[HSE12] monoclinic ordered Hg0.4Zn0.6Se0.6Te0.4 (#8): calculated width of the largest electronic gap close to EF = 1.074 eV, calculated energy gap between occupied and unoccupied states = 1.074 eV
[GGA-PBEsol] monoclinic AmI2(001) slab (#14), d_slab = 7.6 Å: ionization energy = 4.3 eV